Simulation summary

Task: estimate the HSE06 on r2SCAN geometries result for an O atom (bonded to 1 In, 1 Ga and 1 Zn; 2.75 Å from the defect) at an O vacancy holding one H (charge -1; as H on metal; the missing O was bonded to 2 Ga and 1 Zn; nearest metals Zn at 1.6 Å, Ga at 1.8 Å, Ga at 1.9 Å, Zn at 3.2 Å and In at 3.3 Å) in amorphous InGaZnO4 (a-InGaZnO4) (remark: such values missed their lab check; a learned potential made the glass; it may ionize in a larger cell; metals trap two of the electrons, and in HSE06 such forms are almost never as stable as charge +1).
Answer: quadrupole coupling C_Q of ¹⁷O 4.84 MHz